When a Ge atom (bonded to 1 Si at 2.41 Å and 2 Ge at 2.46 to 2.53 Å; 2.0 Å from the defect's centre; 2.0 Å into the Si0.5Ge0.5 from the interface) at a Si vacancy (charge -1; spin moment 1 μB; 0.7 Å into the Si0.5Ge0.5 from the interface) in a stack of pseudomorphic Si0.5Ge0.5 on Si(001) is calculated with r2SCAN ΔSCF on HSE06 geometries (remark: atoms' shifts narrowly missed their lab check; one small model of the interface; the mean of any spin-split line), the ΔE$_{B}$(Ge 2p) with respect to the mean E$_{B}$ inside the Si$_{0.5}$Ge$_{0.5}$ without the defect is -0.78 eV.
We ran PBEsol ΔSCF on r2SCAN geometries on the Ge-vacancy pair (Ge$_{La}$–V$_{O}$) in hexagonal La$_{2}$O$_{3}$ (space group P-3m1) (charge +1, on the O site with 4 La at 2.37 to 2.45 Å, atom: Ge with 3 O at 1.90 to 1.92 Å, part of the defect) (remark: such values missed their lab check) and found that its Ge 2p binding energy minus that of germanium substituting for lanthanum in charge state +1 is -0.97 eV.
When the Hf-H pair (Hf$_{Ge}$–H$_{i}$) in alpha-quartz GeO$_{2}$ (space group P3$_{1}$21) (charge +1, atom: Ge with 4 O at 1.72 to 1.83 Å, 2.3 Å from the defect) is calculated with r2SCAN ΔSCF (remark: such values missed their lab check), the Ge 2p core-level binding energy shift from the defect-free crystal is 1.13 eV, the Ge 2p BE shift due to initial-state effects, relative to the perfect lattice is 1.13 eV and the final-state contribution to the Ge 2p core-level shift relative to the perfect crystal is 0.00 eV.
When a Ge atom (bonded to 1 H at 1.62 Å and 3 Ge at 2.44 Å; bonded to the added H; 3.9 Å into the Ge from the interface) at interstitial H (charge -1; 5.0 Å into the Ge from the interface) in a stack of GeO$_{2}$-on-germanium system with (001) substrate orientation is calculated with r2SCAN ΔSCF on HSE06 geometries (remark: atoms' shifts narrowly missed their lab check; one small model of the interface), the germanium 2p core-electron binding energy relative to its average inside the Ge with the defect absent is -0.43 eV.
When the Ge-Ge pair (Ge$_{Al}$–Ge$_{Al}$) in AlN (charge 0, atom: Ge with 3 N at 2.00 to 2.01 Å, part of the defect) is calculated with HSE06 ΔSCF on r2SCAN geometries (remark: such values missed their lab check), the Ge 2p binding energy minus that of germanium substituting for aluminum in charge state +1 is -2.18 eV.
When Ge on Al's site next to Zn on Al's site in α-Al2O3 (space group R-3c) (charge 0, atom: Ge with 6 O at 1.89 to 1.91 Å, part of the defect) is calculated with PBEsol ΔSCF on r2SCAN geometries (remark: such values missed their lab check), the Ge 2p binding energy minus that of germanium substituting for aluminum in charge state +1 is -0.66 eV.